When a complex of vanadium on the Si site and C on the Si site in 4H-SiC (4H polytype, charge +1, Cs symmetry, local vibrational mode: the 3rd highest of 6 found about its light atoms, in a phonon gap) is calculated with DFT-r2SCAN (remark: the defect has a further local mode, which wasn't calculated), the modal KE fraction (nearby C, lower value of 2) is 0.03.